Computed values

formula & space group & system & theory & remark & result & observed \\
\hline
Ho2O2S & P-3m1 & at 600 K & DFT-r2SCAN & - & heat-carrier mean free path (median) 27 nm; median v$_g$ of heat-carrying phonons 2.6 km/s; κ-weighted median phonon relaxation time 10 ps & - \\
orthorhombic BaF$_2$ & Pnma & - & DFT-r2SCAN & - & high-frequency relative permittivity 2.46; ε$_{ion}$ 8.19; refractive index (RI) 1.57; optical anisotropy Δn 0.004; below-gap reflectance 0.049; electronic polarisability 4.18 Å³ per formula unit & refractive index 1.518 (PbCl2 type, at 589 nm); BaF2 (Fm-3m): electronic permittivity 2.15 \\
orthorhombic perovskite HoGaO$_3$ & - & - & DFT-r2SCAN & - & r.m.s. amplitude of vibration of oxygen parallel to the a axis at 298 K 0.070 Å; u$_{rms}$(O) along b at 298 K 0.073 Å; root mean square atomic displacement (O, ∥ c, 298 K) 0.071 Å & - \\
LaRhTe & F$\bar{4}$3m & - & r2SCAN+rVV10 & - & one-dimensional rms displacement of La atoms at 0 K 0.034 Å; one-dimensional rms displacement of Rh atoms at 0 K 0.048 Å; one-dimensional rms displacement of Te atoms at 0 K 0.036 Å & - \\
2H-MoTe2 & P63/mmc & - & HSE06 with spin–orbit coupling & - & conductivity-to-relaxation-time ratio (undoped, a direction, 600 K) 0.00025 ×10¹⁸ per Ω m s; conductivity-to-relaxation-time ratio (undoped, a direction, 900 K) 0.018 ×10¹⁸ per Ω m s; undoped electrical conductivity over relaxation time along the c axis at 600 K 0.00016 ×10¹⁸ per Ω m s; undoped electrical conductivity over relaxation time along the c axis at 900 K 0.011 ×10¹⁸ per Ω m s & - \\
CuGa5S8 & C2 & - & DFT-r2SCAN & - & high-frequency relative permittivity 6.15; ε$_{ion}$ 3.16; refractive index (RI) 2.48; optical anisotropy Δn 0.014; below-gap reflectance 0.181; electronic polarisability 43.7 Å³ per formula unit & - \\
Ag2BeSiSe4 & I-4 & - & DFT-r2SCAN & signs depend on the cell's orientation & d$_{14}$ (SHG) 22.2 pm/V; d$_{31}$ (SHG) 10.3 pm/V & - \\
ordered Hg$_{0.25}$Cd$_{0.75}$S & Pmn2$_1$ & free holes & HSE06 with spin–orbit coupling & - & peak thermoelectric power factor per relaxation time at 300 K for a thermopower magnitude of 100 μV/K or more 10 ×10¹⁰ W/(m K² s) & - \\